Relaxed structures from a DFT study of interstitial H near the interface of SiO2 on GaN(1-100)

They can include metastable forms and reference structures, such as a clean host or a free molecule. Learned potentials proposed many of the starting structures, and made any amorphous part.

A periodic cell (Ga80H5N80O70Si35, charge +1), relaxed in r2SCAN:
270
Lattice="12.7344 0 0 0 10.3688 0 -0.7418 0.9081 25.2844" pbc="T T T"
N 10.9 4.705 0.412
Ga 10.908 2.733 0.596
N 4.578 4.841 0.621
Ga 1.4 8.05 0.648
N 1.456 10.045 0.585
Ga 1.402 2.811 0.711
N 7.719 4.611 0.692
N 1.401 4.756 0.67
Ga 10.933 7.928 0.663
Ga 7.745 8.011 0.696
N 10.853 9.885 0.663
Ga 4.602 2.883 0.795
Ga 4.561 8.052 0.813
N 4.625 10.009 0.827
Ga 7.738 2.698 0.932
N 7.704 9.982 0.898
Ga 12.507 0.247 1.522
Ga 12.484 5.423 1.482
N 12.514 2.192 1.575
Ga 9.34 5.359 1.553
Ga 2.979 5.479 1.602
N 9.348 7.307 1.628
N 12.557 7.38 1.589
Ga 9.343 0.211 1.738
Ga 3.005 0.288 1.715
N 2.985 2.234 1.677
N 9.409 2.154 1.718
Ga 6.177 5.422 1.657
N 2.926 7.425 1.677
N 6.167 7.366 1.685
Ga 6.158 0.265 1.841
N 6.117 2.204 1.82
N 12.509 4.786 3.349
Ga 12.513 2.825 3.428
N 2.976 4.809 3.432
N 9.353 4.77 3.417
Ga 12.535 8.005 3.439
N 12.534 9.97 3.377
Ga 9.375 2.819 3.522
Ga 2.973 2.855 3.51
N 6.157 4.797 3.49
Ga 2.948 8.021 3.517
Ga 6.165 7.996 3.53
Ga 9.354 7.967 3.474
N 9.354 9.925 3.53
N 2.968 9.979 3.501
Ga 6.154 2.849 3.604
N 6.153 9.946 3.607
Ga 1.357 5.427 4.347
Ga 1.356 0.25 4.384
Ga 10.964 0.221 4.391
N 1.362 2.205 4.378
N 7.778 2.183 4.442
N 10.964 2.177 4.409
Ga 4.554 5.439 4.407
Ga 7.773 5.417 4.396
Ga 10.948 5.416 4.354
N 1.36 7.378 4.415
N 4.546 7.384 4.425
N 7.767 7.362 4.421
N 10.961 7.366 4.389
Ga 4.548 0.245 4.466
Ga 7.773 0.224 4.463
N 4.542 2.199 4.452
Ga 1.367 2.833 6.225
Ga 10.944 2.825 6.243
N 1.368 4.787 6.191
N 4.564 4.791 6.238
N 7.766 4.78 6.231
N 10.941 4.781 6.199
Ga 10.96 8.004 6.242
N 1.372 9.969 6.215
N 10.956 9.957 6.225
Ga 4.558 2.838 6.277
Ga 7.771 2.826 6.273
Ga 1.375 8.014 6.26
Ga 4.551 8.013 6.275
Ga 7.763 8.005 6.266
N 4.549 9.963 6.275
N 7.762 9.956 6.279
N 2.955 2.191 7.145
Ga 2.956 5.428 7.143
N -0.211 2.187 7.155
N 6.167 2.19 7.163
N 9.36 2.187 7.182
Ga 6.17 5.422 7.157
Ga 9.361 5.415 7.158
Ga 12.522 5.422 7.152
N -0.195 7.373 7.205
N 2.957 7.38 7.202
N 6.153 7.372 7.169
N 9.37 7.367 7.158
Ga -0.203 10.601 7.165
Ga 2.952 10.605 7.169
Ga 6.154 10.602 7.169
Ga 9.367 10.6 7.164
Ga -0.22 2.83 8.985
Ga 2.965 2.831 8.972
Ga 6.171 2.834 8.996
Ga 9.347 2.828 9.025
N -0.216 4.786 8.99
N 2.959 4.788 8.972
N 6.175 4.787 8.993
N 9.358 4.778 8.997
Ga 6.147 8.01 9.012
Ga 9.375 8.01 8.993
N -0.201 9.959 8.992
N 2.959 9.964 8.993
N 6.149 9.959 8.987
N 9.358 9.965 8.992
Ga -0.176 8.011 9.062
Ga 2.96 8.019 9.063
N 1.374 2.171 9.86
N 4.57 2.178 9.867
N 10.938 2.194 9.942
Ga 1.374 5.449 9.911
Ga 4.563 5.434 9.879
Ga 7.773 5.4 9.94
N 7.769 7.352 9.863
Ga 1.382 10.575 9.941
Ga 4.554 10.587 9.914
Ga 7.742 10.618 9.88
Ga 10.95 10.603 9.915
N 7.745 2.205 9.954
Ga 10.935 5.407 9.953
N 4.554 7.383 9.982
N 10.957 7.361 9.953
N 1.404 7.393 10.081
Ga 1.383 2.864 11.638
Ga 7.777 8.028 11.649
Ga 4.559 2.839 11.668
N 1.365 4.827 11.719
N 4.567 4.796 11.681
N 10.952 9.949 11.729
N 4.535 9.952 11.733
N 7.726 9.973 11.678
Ga 7.719 2.828 11.819
Ga 10.945 2.844 11.78
N 7.793 4.771 11.801
N 10.913 4.791 11.803
Ga 4.579 8.018 11.848
Ga 10.961 8.001 11.776
N 1.388 9.927 11.762
Ga 1.415 8.008 12.018
N 2.956 2.222 12.522
N -0.159 2.143 12.613
N 9.343 2.143 12.646
N 6.254 7.328 12.616
Ga 9.329 10.578 12.599
N 6.097 2.133 12.729
Ga 2.988 5.403 12.657
Ga 6.152 5.372 12.656
N 9.326 7.418 12.654
Ga -0.198 10.542 12.697
Ga 6.138 10.539 12.672
Ga 2.963 10.61 12.722
Ga -0.209 5.367 12.752
Ga 9.35 5.438 12.809
N -0.239 7.32 12.914
N 3.103 7.36 13.109
H 9.373 2.418 13.631
Si 0.042 2.762 14.24
Si 2.9 2.856 14.167
O 2.893 4.444 14.163
O 5.996 4.405 14.189
O 6.1 9.533 14.198
O 9.165 9.773 14.199
H 2.877 10.283 14.198
Si 5.763 2.832 14.333
O -0.177 4.345 14.258
Si 6.377 7.96 14.262
Si 9.221 8.177 14.262
O -0.225 9.617 14.279
Si 12.152 8.075 14.518
O 9.498 5.04 14.589
O 1.509 2.292 14.784
O 4.28 2.344 14.828
Si 3.633 7.474 14.88
O 7.835 7.591 14.899
O 5.212 7.076 14.957
O 10.609 7.752 14.951
O 11.634 1.949 15.051
O 6.687 2.162 15.447
O 3.677 8.919 15.667
O 0.167 7.382 15.767
O 2.851 6.453 15.857
Si 9.374 4.743 16.16
O 7.906 4.183 16.505
Si 11.379 2.333 16.592
O 10.389 3.575 16.644
Si 7.28 2.75 16.823
O 8.281 1.556 17.181
O 0.065 2.753 17.231
O 9.625 5.915 17.25
Si 3.903 9.185 17.261
O 10.815 1.075 17.435
Si 0.104 7.606 17.38
Si 2.794 6.439 17.485
O 0.399 9.191 17.563
O 2.807 10.322 17.644
O 1.255 6.618 17.956
O 3.635 7.742 17.971
O 5.301 9.659 17.961
O 6.303 3.006 18.069
Si 9.387 1.052 18.188
O 3.432 5.125 18.175
O 11.495 7.321 18.219
Si 1.443 10.019 18.457
Si 10.143 6.542 18.636
O 9.056 9.942 18.659
Si 0.447 2.538 18.778
O 0.82 0.996 19.062
O 1.643 3.5 19.141
O 8.964 7.48 19.224
Si 3.117 4.039 19.341
O 4.146 2.805 19.364
O 9.423 2.053 19.467
Si 5.737 2.585 19.508
Si 5.645 9.878 19.553
O 11.937 2.962 19.706
O 1.823 9.038 19.668
O 6.061 1.043 19.817
Si 8.558 8.917 19.784
O 10.467 5.581 19.93
O 6.954 9.011 20.005
Si 10.643 2.401 20.457
O 4.329 9.571 20.479
O 6.37 3.441 20.739
O 3.169 4.667 20.822
Si 2.944 8.776 20.774
O 3.304 7.23 20.877
O 11.131 1.003 21.149
O 8.183 5.32 21.16
O 5.503 5.865 21.223
O 9.42 9.246 21.155
Si 9.784 5.088 21.323
O 10.127 3.508 21.5
Si 6.696 4.804 21.539
Si 3.902 5.901 21.517
O 12.07 9.014 21.765
Si 10.71 9.933 21.814
O 2.097 9.16 22.113
H -0.261 1.074 22.429
O 10.368 5.784 22.702
Si 0.627 9.233 22.728
O 0.39 10.974 23.003
O 3.488 5.824 23.094
O 6.695 4.688 23.164
O 10.586 10.413 23.352
O 8.236 11.036 23.82
O 2.622 0.86 23.852
O 8.279 6.61 23.934
O 5.436 11.067 23.883
Si 9.883 6.468 24.104
O 5.637 6.838 24.131
Si 6.904 5.864 24.249
O 0.556 8.554 24.152
Si 9.755 1.028 24.316
Si 1.147 1.337 24.331
O 10.135 2.585 24.363
O 0.777 2.876 24.356
Si 4.046 6.636 24.364
O 10.455 7.93 24.367
Si 6.875 1.164 24.541
Si 4.043 1.287 24.507
O 4.042 2.882 24.533
O 3.468 8.114 24.519
H 7.059 8.733 24.47
O 6.965 2.738 24.649
H 0.692 5.982 24.983

A periodic cell (Ga80H5N80O70Si35, charge +1), relaxed in r2SCAN:
270
Lattice="12.7344 0 0 0 10.3688 0 -0.7418 0.9081 25.2844" pbc="T T T"
N 10.907 4.718 0.409
Ga 10.922 2.746 0.59
N 4.587 4.857 0.642
Ga 1.407 8.051 0.632
N 10.869 9.9 0.643
N 1.489 10.044 0.597
Ga 1.427 2.814 0.712
N 7.723 4.626 0.694
N 1.411 4.762 0.675
Ga 10.942 7.945 0.655
Ga 7.754 8.029 0.693
Ga 4.604 2.896 0.809
Ga 4.567 8.06 0.816
N 4.63 10.02 0.826
Ga 7.747 2.714 0.94
N 7.712 10.001 0.896
Ga 12.527 0.253 1.51
Ga 9.35 5.374 1.549
Ga 12.492 5.432 1.477
N 12.529 2.2 1.569
Ga 2.98 5.486 1.615
N 9.355 7.323 1.623
N 12.565 7.389 1.583
Ga 9.361 0.224 1.727
Ga 3.006 0.302 1.719
N 3 2.247 1.7
N 9.42 2.168 1.714
Ga 6.189 5.436 1.668
N 2.934 7.431 1.673
N 6.175 7.382 1.683
Ga 6.167 0.28 1.844
N 6.123 2.218 1.825
N 12.515 4.797 3.347
Ga 12.522 2.835 3.422
N 2.981 4.821 3.443
N 9.358 4.784 3.415
Ga 12.542 8.017 3.433
N 12.541 9.981 3.373
Ga 9.383 2.832 3.519
Ga 2.98 2.867 3.524
N 6.164 4.81 3.498
Ga 2.953 8.034 3.515
Ga 6.171 8.01 3.531
Ga 9.361 7.981 3.47
N 9.363 9.939 3.522
N 2.977 9.99 3.506
Ga 6.16 2.861 3.61
N 6.159 9.959 3.608
Ga 10.972 0.233 4.387
Ga 1.362 0.26 4.383
N 1.366 2.215 4.382
N 7.787 2.196 4.442
N 10.972 2.189 4.407
Ga 1.359 5.439 4.35
Ga 7.781 5.431 4.398
Ga 10.954 5.428 4.351
Ga 4.56 5.453 4.412
N 1.365 7.39 4.414
N 4.552 7.398 4.425
N 7.774 7.375 4.42
N 10.968 7.378 4.386
Ga 7.782 0.238 4.46
Ga 4.554 0.258 4.47
N 4.551 2.211 4.462
Ga 1.368 2.845 6.227
Ga 10.948 2.838 6.24
N 1.37 4.8 6.194
N 4.566 4.804 6.243
N 7.77 4.793 6.233
N 10.944 4.794 6.198
Ga 10.963 8.017 6.239
N 1.375 9.982 6.215
N 10.959 9.97 6.223
Ga 7.776 2.84 6.273
Ga 4.562 2.851 6.283
Ga 1.377 8.027 6.258
Ga 4.554 8.027 6.275
Ga 7.767 8.018 6.265
N 4.553 9.976 6.278
N 7.767 9.97 6.277
N 2.957 2.204 7.147
Ga 2.957 5.442 7.144
N -0.209 2.199 7.157
N 6.172 2.204 7.165
N 9.365 2.2 7.181
Ga 6.173 5.436 7.158
Ga 9.365 5.429 7.158
Ga 12.523 5.435 7.153
N -0.193 7.387 7.205
N 2.959 7.394 7.203
N 6.156 7.386 7.17
N 9.373 7.381 7.158
Ga -0.2 10.613 7.164
Ga 2.954 10.619 7.169
Ga 6.159 10.616 7.169
Ga 9.371 10.613 7.163
Ga -0.221 2.843 8.986
Ga 2.963 2.845 8.972
Ga 6.172 2.849 8.997
Ga 9.348 2.841 9.024
N -0.217 4.8 8.992
N 2.957 4.803 8.974
N 6.174 4.801 8.994
N 9.358 4.792 8.997
Ga 6.148 8.025 9.013
Ga 9.375 8.024 8.992
N -0.201 9.972 8.994
N 2.959 9.978 8.994
N 6.15 9.974 8.988
N 9.358 9.979 8.992
Ga -0.176 8.025 9.063
Ga 2.96 8.034 9.064
N 1.373 2.185 9.862
N 4.569 2.194 9.865
N 10.938 2.207 9.944
Ga 4.561 5.45 9.879
Ga 7.773 5.415 9.938
Ga 1.373 5.463 9.913
N 7.769 7.367 9.865
Ga 1.382 10.589 9.942
Ga 4.554 10.602 9.912
Ga 7.743 10.632 9.881
Ga 10.95 10.617 9.915
N 7.746 2.219 9.953
Ga 10.934 5.42 9.954
N 4.554 7.4 9.985
N 10.957 7.374 9.954
N 1.404 7.408 10.084
Ga 1.379 2.879 11.639
Ga 4.551 2.857 11.663
N 1.361 4.842 11.723
N 4.561 4.814 11.682
Ga 7.774 8.043 11.652
N 4.533 9.969 11.732
N 7.724 9.988 11.68
N 10.95 9.961 11.73
Ga 7.716 2.844 11.815
Ga 10.942 2.856 11.781
N 7.787 4.786 11.797
N 10.908 4.804 11.805
Ga 10.958 8.013 11.776
N 1.388 9.942 11.766
Ga 4.576 8.036 11.852
Ga 1.411 8.023 12.021
N 2.951 2.239 12.525
N -0.161 2.156 12.615
N 9.338 2.157 12.647
N 6.25 7.345 12.622
Ga 9.328 10.592 12.601
N 6.089 2.153 12.717
Ga 2.984 5.423 12.659
Ga 6.149 5.39 12.654
N 9.323 7.429 12.657
Ga -0.201 10.555 12.699
Ga 2.963 10.626 12.724
Ga 6.135 10.559 12.67
Ga -0.214 5.377 12.755
Ga 9.342 5.448 12.808
N -0.242 7.33 12.913
N 3.1 7.38 13.122
H 9.365 2.435 13.63
Si 0.037 2.77 14.245
Si 2.894 2.877 14.168
O 5.988 4.426 14.188
O 2.882 4.465 14.166
O 6.09 9.555 14.199
O 9.171 9.784 14.2
H 2.892 10.293 14.201
Si 5.755 2.852 14.319
O -0.194 4.351 14.262
Si 6.374 7.983 14.266
Si 9.221 8.188 14.264
O -0.225 9.625 14.279
Si 12.151 8.084 14.516
O 9.451 5.027 14.584
O 1.508 2.312 14.791
O 4.274 2.368 14.826
Si 3.627 7.495 14.896
O 7.831 7.613 14.902
O 5.207 7.111 14.972
O 10.609 7.755 14.952
O 11.65 1.93 15.053
O 6.682 2.161 15.414
O 3.648 8.928 15.714
O 0.174 7.396 15.763
O 2.859 6.462 15.874
Si 9.352 4.715 16.155
O 7.897 4.143 16.533
Si 11.359 2.299 16.592
O 10.38 3.55 16.606
Si 7.247 2.713 16.814
O 8.196 1.474 17.168
O 9.611 5.893 17.233
O 0.025 2.706 17.278
Si 3.881 9.178 17.307
O 10.753 1.042 17.404
Si 0.091 7.594 17.377
Si 2.78 6.431 17.498
O 0.4 9.172 17.599
O 2.794 10.303 17.744
O 6.235 2.975 18.037
O 1.237 6.601 17.958
O 3.605 7.736 18.026
O 5.29 9.651 17.986
Si 9.342 1.102 18.193
O 3.416 5.115 18.183
O 11.473 7.314 18.192
Si 1.407 10.003 18.52
Si 10.109 6.555 18.608
Si 0.409 2.516 18.829
O 9.042 10.054 18.834
O 0.778 0.972 19.121
O 1.636 3.461 19.134
O 8.926 7.527 19.123
O 9.389 2.282 19.307
Si 3.084 4.048 19.363
Si 5.735 2.604 19.514
O 4.143 2.844 19.454
Si 5.661 9.894 19.565
O 6.056 1.06 19.836
O 11.93 2.965 19.777
Si 8.549 8.909 19.833
O 1.768 9.022 19.76
O 10.427 5.626 19.924
O 6.934 9.003 20.041
Si 10.556 2.438 20.418
O 4.325 9.601 20.494
O 6.41 3.471 20.713
O 3.066 4.739 20.82
Si 2.961 8.809 20.78
O 10.837 0.947 20.958
O 3.252 7.292 21.072
O 8.15 5.409 21.155
O 5.443 5.854 21.222
O 9.405 9.087 21.223
Si 9.748 5.123 21.316
O 10.041 3.533 21.48
Si 6.685 4.837 21.531
Si 3.857 5.895 21.572
O 12.056 9.044 21.732
Si 10.664 9.945 21.775
O 2.122 9.387 22.168
O 10.355 5.796 22.696
Si 0.472 9.365 22.814
H 2.58 10.043 22.806
O 0.324 10.951 23.115
O 6.695 4.711 23.154
O 3.485 5.772 23.151
O 10.551 10.423 23.309
O 8.236 11.075 23.817
O 2.666 11.192 23.804
O 8.281 6.63 23.945
O 5.444 11.084 23.879
Si 9.888 6.484 24.1
O 5.636 6.846 24.13
O 0.589 8.483 24.129
Si 9.77 1.05 24.289
Si 1.119 1.316 24.297
Si 6.908 5.877 24.25
O 10.136 2.61 24.357
O 0.891 2.881 24.382
Si 4.05 6.637 24.387
O 10.469 7.942 24.364
Si 6.882 1.189 24.543
Si 4.062 1.304 24.52
O 4.013 2.892 24.541
O 3.482 8.129 24.501
H 7.059 8.754 24.466
O 6.933 2.765 24.653
H 0.707 5.99 24.988

A periodic cell (Ga80H5N80O70Si35, charge -1), relaxed in r2SCAN:
270
Lattice="12.7344 0 0 0 10.3688 0 -0.7418 0.9081 25.2844" pbc="T T T"
N 10.913 4.699 0.425
Ga 10.918 2.728 0.59
N 4.582 4.835 0.608
Ga 1.403 8.044 0.591
N 1.47 10.034 0.597
Ga 1.415 2.794 0.684
N 7.729 4.609 0.689
N 1.405 4.747 0.666
Ga 10.947 7.938 0.656
Ga 7.75 8.02 0.684
N 10.863 9.889 0.655
Ga 4.603 2.881 0.793
Ga 4.562 8.055 0.782
N 4.631 10.011 0.819
Ga 7.741 2.702 0.935
N 7.711 9.989 0.901
Ga 12.531 0.237 1.494
Ga 9.347 5.362 1.534
Ga 12.493 5.425 1.47
N 12.523 2.187 1.578
Ga 6.181 5.424 1.627
Ga 2.984 5.481 1.578
N 9.352 7.312 1.626
N 12.566 7.377 1.594
Ga 9.355 0.212 1.721
Ga 2.997 0.279 1.682
N 2.992 2.231 1.683
N 9.415 2.156 1.724
N 2.932 7.422 1.664
N 6.17 7.369 1.676
Ga 6.156 0.265 1.827
N 6.122 2.205 1.831
Ga 12.517 2.824 3.415
N 2.977 4.812 3.427
N 9.353 4.776 3.417
N 12.511 4.787 3.352
Ga 12.54 8.009 3.424
N 12.534 9.973 3.378
Ga 9.377 2.824 3.516
Ga 2.973 2.856 3.499
N 6.157 4.804 3.482
Ga 2.948 8.025 3.492
Ga 6.164 7.999 3.512
Ga 9.356 7.971 3.461
N 9.356 9.93 3.527
N 2.971 9.983 3.496
Ga 6.154 2.855 3.601
N 6.153 9.949 3.606
Ga 1.359 5.43 4.337
Ga 10.949 5.421 4.344
Ga 10.967 0.225 4.38
Ga 1.359 0.251 4.37
N 1.363 2.208 4.382
N 7.779 2.189 4.448
N 10.966 2.182 4.413
Ga 4.553 5.444 4.393
Ga 7.771 5.423 4.383
N 1.364 7.382 4.414
N 4.545 7.39 4.421
N 7.767 7.368 4.419
N 10.963 7.371 4.389
Ga 4.545 0.249 4.453
Ga 7.773 0.229 4.45
N 4.543 2.204 4.459
Ga 1.364 2.838 6.221
Ga 10.939 2.832 6.238
N 1.363 4.794 6.192
N 4.558 4.799 6.236
N 7.76 4.788 6.23
N 10.935 4.788 6.2
Ga 1.372 8.02 6.249
Ga 10.955 8.01 6.233
N 1.368 9.977 6.214
N 10.949 9.965 6.224
Ga 4.553 2.845 6.274
Ga 7.766 2.834 6.272
Ga 4.546 8.02 6.263
Ga 7.758 8.011 6.256
N 4.545 9.971 6.272
N 7.757 9.964 6.276
Ga 2.95 5.435 7.138
Ga 12.515 5.428 7.149
N 2.951 2.199 7.152
N 6.162 2.199 7.17
N 9.355 2.195 7.187
N 12.518 2.194 7.158
Ga 6.163 5.429 7.152
Ga 9.354 5.422 7.155
N -0.2 7.381 7.204
N 2.953 7.388 7.201
N 6.147 7.38 7.167
N 9.364 7.375 7.157
Ga -0.208 10.607 7.159
Ga 2.948 10.613 7.164
Ga 6.149 10.61 7.164
Ga 9.361 10.607 7.159
Ga -0.232 2.837 8.986
Ga 2.957 2.839 8.978
Ga 6.16 2.842 9.002
Ga 9.335 2.835 9.03
N -0.232 4.794 8.993
N 2.947 4.797 8.972
N 6.164 4.796 8.992
N 9.345 4.786 8.999
Ga 6.138 8.018 9.008
Ga 9.364 8.017 8.99
N -0.213 9.967 8.991
N 2.951 9.973 8.993
N 6.139 9.968 8.986
N 9.345 9.973 8.991
Ga -0.187 8.018 9.06
Ga 2.951 8.027 9.059
N 1.361 2.18 9.863
N 4.562 2.189 9.88
N 10.926 2.202 9.947
Ga 4.551 5.441 9.881
Ga 7.76 5.406 9.945
Ga 1.36 5.457 9.911
N 7.758 7.36 9.862
Ga 1.371 10.584 9.939
Ga 4.545 10.598 9.916
Ga 7.73 10.626 9.883
Ga 10.937 10.61 9.914
N 7.734 2.213 9.964
Ga 10.918 5.413 9.962
N 4.544 7.393 9.978
N 10.946 7.367 9.953
N 1.393 7.401 10.077
Ga 1.363 2.872 11.645
Ga 4.551 2.844 11.692
N 1.344 4.835 11.719
N 4.549 4.803 11.681
Ga 7.762 8.034 11.651
N 4.523 9.965 11.734
N 7.711 9.98 11.68
N 10.934 9.951 11.724
Ga 7.699 2.833 11.838
Ga 10.928 2.85 11.791
N 7.77 4.775 11.8
N 10.887 4.798 11.815
Ga 4.565 8.029 11.847
Ga 10.944 8.001 11.781
N 1.372 9.935 11.758
Ga 1.402 8.015 12.019
N 2.935 2.229 12.523
N -0.177 2.149 12.618
N 6.239 7.334 12.609
Ga 9.315 10.582 12.604
N 9.328 2.146 12.657
Ga 2.971 5.418 12.655
Ga 6.132 5.377 12.665
N 9.306 7.414 12.654
Ga -0.217 10.552 12.692
Ga 2.946 10.619 12.726
Ga 6.125 10.554 12.685
N 6.087 2.144 12.762
Ga -0.228 5.367 12.763
Ga 9.317 5.43 12.842
N -0.253 7.323 12.91
N 3.086 7.376 13.09
H 9.355 2.418 13.643
Si 2.874 2.868 14.171
O 5.963 4.42 14.192
O 2.853 4.455 14.153
O 6.085 9.533 14.194
O 9.152 9.767 14.195
H 2.856 10.277 14.198
Si 0.011 2.753 14.264
O -0.227 4.335 14.261
Si 6.355 7.96 14.263
Si 9.202 8.172 14.265
O -0.254 9.623 14.261
Si 5.748 2.849 14.391
Si 12.134 8.082 14.518
O 9.346 5.007 14.612
O 1.489 2.302 14.789
O 4.246 2.354 14.821
O 5.186 7.066 14.932
Si 3.611 7.493 14.881
O 7.812 7.594 14.896
O 10.592 7.736 14.937
O 11.64 1.892 15.06
O 6.619 2.198 15.532
O 3.691 8.93 15.659
O 2.791 6.476 15.813
O 0.16 7.422 15.762
Si 9.274 4.671 16.199
O 10.306 3.482 16.547
Si 11.317 2.263 16.605
O 7.828 4.143 16.637
Si 7.159 2.706 16.999
O 8.207 1.485 17.166
O 9.667 5.842 17.246
O -0.032 2.742 17.272
Si 3.916 9.167 17.274
O 10.734 1.002 17.418
Si 0.095 7.649 17.383
Si 2.748 6.431 17.454
O 0.419 9.225 17.567
O 2.833 10.317 17.634
O 1.217 6.624 17.936
O 3.596 7.719 17.938
O 5.329 9.552 17.964
O 3.387 5.108 18.077
Si 9.311 1.073 18.216
O 6.233 2.894 18.244
O 11.469 7.359 18.176
Si 1.475 10.045 18.471
Si 10.146 6.539 18.617
Si 0.421 2.567 18.817
O 9.029 10.015 18.845
O 0.874 1.038 19.048
O 4.038 2.728 19.095
O 1.56 3.617 19.122
O 8.957 7.493 19.121
Si 3.11 3.994 19.241
O 9.409 2.244 19.332
Si 5.69 9.807 19.566
O 6.215 0.925 19.724
O 1.84 9.049 19.667
Si 5.561 2.46 19.812
O 11.935 2.927 19.791
O 10.504 5.624 19.936
Si 8.556 8.863 19.852
O 6.947 8.867 20.049
Si 10.568 2.402 20.441
O 4.346 9.523 20.474
O 6.58 3.589 20.585
O 3.294 4.636 20.719
Si 2.941 8.77 20.799
O 3.27 7.206 20.867
O 10.855 0.923 21.005
H 4.876 2.177 21.143
O 8.239 5.506 21.217
O 5.545 5.937 21.249
O 9.438 9.055 21.229
Si 9.807 5.126 21.326
O 10.068 3.53 21.485
Si 6.762 4.87 21.487
Si 3.937 5.887 21.463
O 12.076 8.992 21.766
Si 10.713 9.896 21.798
O 2.092 9.148 22.126
O 10.422 5.772 22.73
Si 0.612 9.293 22.766
O 6.753 4.701 23.133
O 3.519 5.794 23.056
O 0.329 10.879 23.102
O 10.545 10.384 23.334
O 2.639 0.885 23.848
O 8.232 11.049 23.828
O 5.446 11.059 23.899
O 8.307 6.628 23.976
Si 9.913 6.468 24.105
O 5.654 6.825 24.146
O 0.576 8.437 24.14
Si 6.929 5.857 24.227
Si 9.768 1.025 24.285
Si 1.106 1.29 24.251
Si 4.056 6.614 24.325
O 10.126 2.588 24.368
O 0.798 2.854 24.367
O 10.489 7.921 24.391
Si 6.875 1.177 24.536
Si 4.046 1.304 24.481
O 4.088 2.897 24.541
O 3.486 8.092 24.505
H 7.065 8.738 24.461
O 6.962 2.75 24.657
H 0.69 5.991 24.983
